Calculated properties

Np2O2S (P-3m1) by DFT (r2SCAN) -> compression modulus 102 GPa
Fe4AlGe (P3m1) by DFT (r2SCAN) -> density 7.29 g cm⁻³, formation energy ΔE_cp relative to the most competing phases 100 meV atom⁻¹, cohesive energy of the solid 4.40 eV atom⁻¹, total density of states (TDOS) at E_F 0.84 per eV per atom
Li2PdCl4 (Cmce) by DFT (r2SCAN) -> net spin moment 0.0 Bohr magnetons per atom
Ra2Ag2O5 (Pna21) by r2SCAN+U+rVV10 -> net spin moment 0.0 Bohr magnetons per atom
BaV4O9 (P2/c) by PBEsol+DMFT at 600 K, paramagnetic -> largest unscreened (instantaneous) local moment along one axis within DMFT 1.61 μB, maximum single-axis long-lived local moment of the paramagnetic phase from DMFT 0.97 μB, theoretical energy gap of the paramagnetic state from dynamical mean-field theory 0.0 eV
BiSbTe2 (P3m1) by optB86b-vdW -> net spin moment 0.0 Bohr magnetons per atom
YAs3Te6 (P21/m) by r2SCAN+rVV10 -> net spin moment 0.0 Bohr magnetons per atom
Nb2Co3Ga (P63/mmc) by DFT (r2SCAN) -> shear modulus of elasticity 81 GPa, Young modulus 213 GPa
Li4MgGe(0001) (P-3m1) by DFT (r2SCAN) -> surface energy per unit area 0.5 J/m2
orthorhombic I (Cmce), (100) surface by r2SCAN+rVV10 -> ionization potential 6.2 eV
Ba2HgS3 (Pnma) by DFT (r2SCAN) -> compression modulus 44 GPa
Th3Si4 (Immm), (001) surface by DFT (r2SCAN) -> surface energy per unit area 1.1 J/m2